Simulation summary

| Formula | System | Theory | Remark | Result |
|---|---|---|---|---|
| amorphous SiO2 with 4.1 OH per nm² | reaction [C2H3O2]* + Ti(NMe2)4 → NMe2* + [C2H3O2]Ti(NMe2)3 (Ti(NMe2)4 = tetrakis(dimethylamido)titanium) at a full inhibitor layer of acetic acid (bound by AcOH + OH* → C2H3O2* + H2O; 3.4 per nm²), 1.45 nm² cell, gas at 10 Pa | transition-state theory on ωB97M-V//r²SCAN+rVV10 | not checked against measurements; from a constrained structure, not a true saddle; one patch of a glass that a learned potential made; the separated products may be too high; the slab has a lower form; with estimated vibrations | log10 of the net turnover frequency in s⁻¹ at 150 °C, neglecting competing reactions -5.9; log10 of the net turnover frequency in s⁻¹ at 250 °C, neglecting competing reactions -6.0; log10 of the net turnover frequency in s⁻¹ at 350 °C, neglecting competing reactions -6.1 |
| clean (0001) surface of ruthenium | reaction HfI4 → HfI3* + I* at a full inhibitor layer of trimethoxy(propyl)silane (bound by Si(nPr)(OMe)3 → SiC6H15O3* + ½ H2; 1.9 per nm²), surface cell area 1.57 nm², p = 10 Pa | transition-state theory on optB88-vdW//r²SCAN+rVV10 | not checked against measurements; from a constrained structure, not a true saddle; other bonds change too; the inhibitors move aside, over an unknown barrier; the top may be a constrained point on the way into the layer; with estimated vibrations | log10 of the net turnover frequency in s⁻¹ at 150 °C, neglecting competing reactions 4.0; log10 of the net turnover frequency in s⁻¹ at 250 °C, neglecting competing reactions 3.8; log10 of the net turnover frequency in s⁻¹ at 350 °C, neglecting competing reactions 3.3 |
| bare W(110) | reaction Hf(NMe2)4 → C8H23HfN4* + H* (by C-H scission; Hf(NMe2)4 = tetrakis(dimethylamido)hafnium) at a full inhibitor layer of isopropanol (bound by iPrOH → C3H7O* + ½ H2; 4.0 per nm²), 1.48 nm² cell, gas at 10 Pa | transition-state theory on optB88-vdW//r²SCAN+rVV10 | not checked against measurements; assumes that the H is carried off; other bonds change too; with estimated vibrations | log10 of the net turnover frequency in s⁻¹ at 150 °C, neglecting competing reactions -14.5; log10 of the net turnover frequency in s⁻¹ at 250 °C, neglecting competing reactions -13.0; log10 of the net turnover frequency in s⁻¹ at 350 °C, neglecting competing reactions -12.0 |
| bare Mo(110) | reaction Mo(CO)6 → Mo(CO)5* + CO* at a full inhibitor layer of 2,2,6,6-tetramethyl-3,5-heptanedione (enol) (bound by Hthd → C11H19O2* + ½ H2; 1.3 per nm²), less one molecule per cell,, 1.54 nm² cell, gas at 10 Pa | transition-state theory on rev-vdW-DF2//r²SCAN+rVV10 | not checked against measurements; from a constrained structure, not a true saddle; with estimated vibrations | log10 of the net turnover frequency in s⁻¹ at 150 °C, neglecting competing reactions 4.2; log10 of the net turnover frequency in s⁻¹ at 250 °C, neglecting competing reactions 4.1; log10 of the net turnover frequency in s⁻¹ at 350 °C, neglecting competing reactions 4.0 |
| a-Ta2O5 with an OH site density of 4.7 sites/nm² | reaction O-H* + Hf(OiPr)4 → O-Hf(OiPr)3* + iPrOH (Hf(OiPr)4 = tetraisopropoxohafnium), surface cell area 1.27 nm², p = 10 Pa | transition-state theory on ωB97M-V//r²SCAN+rVV10 | r2SCAN+rVV10 missed its lab check on sticking probabilities; an upper limit; no saddle was found; one patch of a glass that a learned potential made; the adsorbed molecule has a nearly broken bond; the path is probably at a poor site; the slab has a lower form | log10 of the net turnover frequency in s⁻¹ at 150 °C, neglecting competing reactions 2.6; log10 of the net turnover frequency in s⁻¹ at 250 °C, neglecting competing reactions 4.0; log10 of the net turnover frequency in s⁻¹ at 350 °C, neglecting competing reactions 4.0; log10 of the net turnover frequency in s⁻¹ at 450 °C, neglecting competing reactions 4.0 |
| a-Al2O3 with an OH site density of 7.2 sites/nm² | reaction C2H5S* → C2H4 + S* + H* at a full inhibitor layer of ethanethiol (bound by EtSH + OH* → C2H5S* + H2O; 4.5 per nm²), surface cell area 1.11 nm² | transition-state theory on r²SCAN+rVV10 | this method missed its lab check on layers' densities and losses; one patch of a glass that a learned potential made; the slab has a lower form; with estimated vibrations | log10 of the net turnover frequency in s⁻¹ at 150 °C, neglecting competing reactions -13.7; log10 of the net turnover frequency in s⁻¹ at 250 °C, neglecting competing reactions -8.5; log10 of the net turnover frequency in s⁻¹ at 350 °C, neglecting competing reactions -5.0; log10 of the net turnover frequency in s⁻¹ at 450 °C, neglecting competing reactions -2.4 |
| a-HfO2 with an OH site density of 6.7 sites/nm² | reaction OH* + Si(nBu)(OH)3 → C4H11O3Si* + H2O (Si(nBu)(OH)3 = butyltrihydroxysilane), surface cell area 1.19 nm², p = 10 Pa | transition-state theory on HSE06-D3(BJ)//r²SCAN+rVV10 | r2SCAN+rVV10 missed its lab check on sticking probabilities; a lower path may exist; one patch of a glass that a learned potential made; with estimated vibrations | log10 of the net turnover frequency in s⁻¹ at 150 °C, neglecting competing reactions 4.3; log10 of the net turnover frequency in s⁻¹ at 250 °C, neglecting competing reactions 4.3; log10 of the net turnover frequency in s⁻¹ at 350 °C, neglecting competing reactions 4.3; log10 of the net turnover frequency in s⁻¹ at 450 °C, neglecting competing reactions 4.2 |
| a-Si3N4 with 4.3 NH2/nm² and 4.3 NH/nm² | reaction N-H* + MoCl5 → N-MoCl4* + HCl at a full inhibitor layer of benzotriazole (bound by benzotriazole + NH2* → C6H4N3* + NH3; 3.4 per nm²), less one molecule per cell,, surface cell area 1.16 nm², p = 10 Pa | transition-state theory on rev-vdW-DF2//r²SCAN+rVV10 | not checked against measurements; from a constrained structure, not a true saddle; its edge-sharing tetrahedra may be unusually reactive; one patch of a glass that a learned potential made; the products lie above the transition state; the slab has a lower form; with estimated vibrations | log10 of the net turnover frequency in s⁻¹ at 250 °C, neglecting competing reactions 2.6; log10 of the net turnover frequency in s⁻¹ at 400 °C, neglecting competing reactions 1.9; log10 of the net turnover frequency in s⁻¹ at 550 °C, neglecting competing reactions 1.3 |
| OH-covered wurtzite CoO(0001) (5.7 bridging OH/nm²) as a model for the native oxide on Co | reaction O-H* + Ru(EtCp)2 → O-Ru(EtCp)* + EtCpH (Ru(EtCp)2 = bis(ethylcyclopentadienyl)ruthenium) at a full inhibitor layer of acetic acid (bound by AcOH + OH* → C2H3O2* + H2O; 5.7 per nm²), less one molecule per cell,, surface cell area 1.40 nm², p = 10 Pa | transition-state theory on rev-vdW-DF2//r²SCAN+rVV10 | not checked against measurements; from a constrained structure, not a true saddle; this method nearly closes the oxide's gap; with estimated vibrations | log10 of the net turnover frequency in s⁻¹ at 150 °C, neglecting competing reactions -33.8; log10 of the net turnover frequency in s⁻¹ at 250 °C, neglecting competing reactions -27.5; log10 of the net turnover frequency in s⁻¹ at 350 °C, neglecting competing reactions -23.2 |
| amorphous TiO2 with 4.1 OH per nm² | reaction [C4H9O3P]H* + MoO2Cl2 → [C4H9O3P]MoO2Cl* + HCl at a full inhibitor layer of butylphosphonic acid (bound by BuPO3H2 + OH* → PC4H10O3* + H2O; 3.4 per nm²), 1.46 nm² cell, gas at 10 Pa | transition-state theory on optB88-vdW//r²SCAN+rVV10 | not checked against measurements; a chelated product may be lower; from a constrained structure, not a true saddle; one patch of a glass that a learned potential made; the products lie above the transition state; the separated products may be too high; with estimated vibrations | log10 of the net turnover frequency in s⁻¹ at 250 °C, neglecting competing reactions -0.8; log10 of the net turnover frequency in s⁻¹ at 400 °C, neglecting competing reactions -0.2; log10 of the net turnover frequency in s⁻¹ at 550 °C, neglecting competing reactions 0.2 |
| bare TiN(100) surface | reaction RuCp2 → C10H9Ru* + H* (by C-H scission, on the surface's metal atoms; RuCp2 = bis(cyclopentadienyl)ruthenium) at a full inhibitor layer of 3-hexyne (bound by hexyne → C6H9* + ½ H2; 2.8 per nm²), less one molecule per cell,, surface cell area 1.78 nm², p = 10 Pa | transition-state theory on rev-vdW-DF2//r²SCAN+rVV10 | not checked against measurements; assumes that the H is carried off; with estimated vibrations | log10 of the net turnover frequency in s⁻¹ at 150 °C, neglecting competing reactions -10.6; log10 of the net turnover frequency in s⁻¹ at 250 °C, neglecting competing reactions -8.5; log10 of the net turnover frequency in s⁻¹ at 350 °C, neglecting competing reactions -7.1 |
| hydroxylated m-ZrO2(-111) slab carrying 4.5 bridging OH per nm² | reaction O-H* + Ru(tmm)(CO)3 → O-Ru(CO)3(tmm·H)* (Ru(tmm)(CO)3 = tricarbonyl(trimethylenemethane)ruthenium) at a full inhibitor layer of bis(dimethylamino)dimethylsilane (bound by SiMe2(NMe2)2 + H* → SiC4H12N* + C2H7N; 2.3 per nm²), less one molecule per cell,, surface cell area 1.33 nm², p = 10 Pa | transition-state theory on rev-vdW-DF2//r²SCAN+rVV10 | not checked against measurements; the product can fall back, so it assumes a further step that takes 1 s; with estimated vibrations | log10 of the net turnover frequency in s⁻¹ at 150 °C, neglecting competing reactions -12.5; log10 of the net turnover frequency in s⁻¹ at 250 °C, neglecting competing reactions -12.7; log10 of the net turnover frequency in s⁻¹ at 350 °C, neglecting competing reactions -12.8 |
| clean (111) surface of copper | reaction Hf(NMe2)4 → Hf(NMe2)3* + NMe2* (Hf(NMe2)4 = tetrakis(dimethylamido)hafnium) at a full inhibitor layer of butylamine (bound by BuNH2 → C4H10N* + ½ H2; 6.1 per nm²), surface cell area 1.48 nm², p = 10 Pa | transition-state theory on rev-vdW-DF2//r²SCAN+rVV10 | not checked against measurements; a surface atom is drawn up, over an unknown barrier; from a constrained structure, not a true saddle; its electronic state is in doubt; the final products' energy is unknown; with estimated vibrations | log10 of the net turnover frequency in s⁻¹ at 150 °C, neglecting competing reactions -45.7; log10 of the net turnover frequency in s⁻¹ at 250 °C, neglecting competing reactions -38.0; log10 of the net turnover frequency in s⁻¹ at 350 °C, neglecting competing reactions -32.7 |